Crystal	Case	Functional	Remark	Mean differential reaction energy over the range from zero to this coverage [eV]	Average reaction energy from 5.0 per nm² to this coverage [eV]
initially bare amorphous HfO2, after adsorbing 7.5 HF per nm²	reaction HF(g) → HF(surface, split or whole), 1.20 nm² cell	rev-vdW-DF2//r2SCAN+rVV10	not checked against measurements; a rebuilt layer, which a real surface needn't reach; one patch of a glass that a learned potential made	-1.50	-1.14